Calculated properties

NiIrZrHf (#216) by DFT-HSE06 => electronic density of states near the Fermi level (within about 0.4 eV) 0.623 states/eV per atom
La3Ba5S8 (#166) by DFT-PBEsol => electronic density of states near the Fermi level (within about 0.4 eV) 0.337 states/eV per atom
ordered CdSe0.5Te0.5 (#129), substitutional Ga on the Cd site (next to 1 Se and 5 Te), 25% Ga substitution by MS1 => electronic density of states near the Fermi level (within about 0.4 eV) 0.168 states/eV per atom
Ni2Cu2Ca3As4 (#164), substitutional La on the Ca site (next to 6 As and 6 Cu), on 1 of 9 sublattice sites by DFT-HSE06 => electronic density of states near the Fermi level (within about 0.4 eV) 0.259 states/eV per atom
Hf8C5N3 (#166), neutral Hf vacancy (next to 4 C and 2 N), 32-atom host supercell by DFT-r2SCAN => electronic density of states near the Fermi level (within about 0.4 eV) 0.141 states/eV per atom
BiPd2 (#36) by r²SCAN+SOC => electronic density of states near the Fermi level (within about 0.4 eV) 0.353 states/eV per atom
Mn2IrRhCo2Al2 (P-4m2), neutral Mn-on-Rh antisite, 32-atom cell by DFT-r2SCAN => electronic density of states near the Fermi level (within about 0.4 eV) 0.595 states/eV per atom, spin polarization near the Fermi level 22.55 %, total spin magnetic moment of the cell 37.7 Bohr magnetons, maximum spin magnetic moment on a single atom 3.440 Bohr magnetons
Ga4AgAu3Sr2 (#21), substitutional Cu on the Au site (5-fold site), on 1 of 9 sublattice sites by r²SCAN+SOC => electronic density of states near the Fermi level (within about 0.4 eV) 0.428 states/eV per atom
Ni3MgB (#221) by HISS (remark: doubtful: the average over energy may be far from the value at the Fermi level itself, and can even change the other way) => electronic density of states near the Fermi level (within about 0.4 eV) 0.435 states/eV per atom
Ba4PbSn3O12 (Im-3m) by DFT-PBEsol => electronic density of states near the Fermi level (within about 0.4 eV) 0.264 states/eV per atom
Tl13Na3K8 (#166), neutral Na-on-Tl antisite defect (next to 5 K, 1 Na and 6 Tl), 24-atom host supercell by DFT-PBEsol => electronic density of states near the Fermi level (within about 0.4 eV) 0.424 states/eV per atom
NiCoFeB3 (#8), neutral B vacancy (site 4 of 6), 36-atom host supercell by DFT-r2SCAN (remark: doubtful) => electronic density of states near the Fermi level (within about 0.4 eV) 0.441 states/eV per atom, spin polarization near the Fermi level -10.50 %, total spin magnetic moment of the cell 8.657 Bohr magnetons, maximum spin magnetic moment on a single atom 1.625 Bohr magnetons
Sc2Ge3S3Te3 (#160) by SOGGA => electronic density of states near the Fermi level (within about 0.4 eV) 0.260 states/eV per atom
Nb2ZrK3O9 (#164) by BEEF-vdW => electronic density of states near the Fermi level (within about 0.4 eV) 0.409 states/eV per atom
L12 AlPt3, substitutional Sn on the Pt site, on 1 of 24 sublattice sites by DFT-PBEsol => electronic density of states near the Fermi level (within about 0.4 eV) 0.429 states/eV per atom
Co2Fe (#160) by vdW-DF-cx => electronic density of states near the Fermi level (within about 0.4 eV) 1.151 states/eV per atom, spin polarization near the Fermi level -44.77 %, maximum spin magnetic moment on a single atom 2.679 Bohr magnetons
NiZr4S8 (#12) by DFT-PBEsol => electronic density of states near the Fermi level (within about 0.4 eV) 0.332 states/eV per atom
ordered Ba0.25Ca0.75Al2 (#156) by DFT-HSE06 => electronic density of states near the Fermi level (within about 0.4 eV) 0.410 states/eV per atom
ordered Hf0.5Zr0.5Sb0.5As0.5 (#186), substitutional Ta on the Zr site, on 1 of 8 sublattice sites by DFT-r2SCAN => electronic density of states near the Fermi level (within about 0.4 eV) 0.290 states/eV per atom
NbVO4 (#51), substitutional Hf on the Nb site, on 1 of 4 sublattice sites by DFT-PBEsol => electronic density of states near the Fermi level (within about 0.4 eV) 0.331 states/eV per atom, spin polarization near the Fermi level 78.37 %, total spin magnetic moment of the cell 6.939 Bohr magnetons, maximum spin magnetic moment on a single atom 1.240 Bohr magnetons
Hf6MnSn2 (P-62m), Bi substituting for Sn, 1 in 6 by DFT-HSE06 => electronic density of states near the Fermi level (within about 0.4 eV) 0.649 states/eV per atom
Sn4CuNi (#123), substitutional Cd on the Sn site, on 1 of 16 sublattice sites by DFT-HSE06 => electronic density of states near the Fermi level (within about 0.4 eV) 0.324 states/eV per atom
Al5N4As (#8), substitutional Se on the N site (site 1 of 2), on 1 of 12 sublattice sites by DFT-r2SCAN => electronic density of states near the Fermi level (within about 0.4 eV) 0.097 states/eV per atom
CdAg (#221), substitutional Li on the Ag site, 25% Li substitution by DFT-PBEsol => electronic density of states near the Fermi level (within about 0.4 eV) 0.257 states/eV per atom